Calculated properties

When CsTi3F9 (space group C2/m) is calculated with r2SCAN+U, the Ti 3d PDOS at E_F (states/eV/Ti atom) is 0.93 and the F 2p PDOS at E_F (states/eV/F atom) is 0.025.

We ran r²SCAN on AgPd₂ (space group I4/mmm) and found that its Pd 4d PDOS at E_F (states/eV/Pd atom) is 0.94 and its Ag 4d PDOS at E_F (states/eV/Ag atom) is 0.088.

When AgCCa₃ (space group P-1) is calculated with r²SCAN, the Ca 3d PDOS at E_F (states/eV/Ca atom) is 0.66, the Ag 4d PDOS at E_F (states/eV/Ag atom) is 0.024 and the C 2p PDOS at E_F (states/eV/C atom) is 0.33.

We ran r²SCAN on In₄Mg₃Pd₄ (space group Immm) and found that its Pd 4d PDOS at E_F (states/eV/Pd atom) is 0.18, its In 5s PDOS at E_F (states/eV/In atom) is 0.12 and its In 5p PDOS at E_F (states/eV/In atom) is 0.45.